## CsSrP (P4/nmm), on the lattice of CsCaP
GGA-PBEsol results
polycrystalline shear modulus in the Voigt-Reuss-Hill approximation: 11.29 GPa
Young's modulus (Voigt–Reuss–Hill average): 30.17 GPa
C11: 48.96 GPa
C12: 18.89 GPa
C13: 22.52 GPa

## BaCoCu2 (R-3m)
PET-OMat-S (machine-learned potential) results
polycrystalline shear modulus in the Voigt-Reuss-Hill approximation: 17.68 GPa
Young's modulus (Voigt–Reuss–Hill average): 47.44 GPa
C11: 122.6 GPa
C12: 46.33 GPa
C13: 15.03 GPa
C33: 75.79 GPa

## trigonal MnNiSe₂O₈ (P3̄m1)
r²SCAN results
remark: not the ground state
polycrystalline shear modulus in the Voigt-Reuss-Hill approximation: 31.02 GPa
Young's modulus (Voigt–Reuss–Hill average): 84.11 GPa
C11: 189.1 GPa
C12: 92.25 GPa
C13: 62.87 GPa
C33: 108.3 GPa

## trigonal Rb₂Sn₂AsBi (P3m1)
GGA-PBEsol results
polycrystalline shear modulus in the Voigt-Reuss-Hill approximation: 13.12 GPa
Young's modulus (Voigt–Reuss–Hill average): 33.21 GPa
C11: 42.57 GPa
C12: 17.68 GPa
C13: 14.60 GPa
C33: 35.15 GPa